Simulation summary

With DFT-r2SCAN, we obtain for hexagonal TaW3C4 [No. 187] (partner: Ni(001)) a work of adhesion to Ni(001) by r2SCAN of 4.83 J/m².

With DFT-r2SCAN, we obtain for hexagonal WC [No. 187] (partner: Ni(001)) a work of adhesion to Ni(001) by r2SCAN of 4.97 J/m².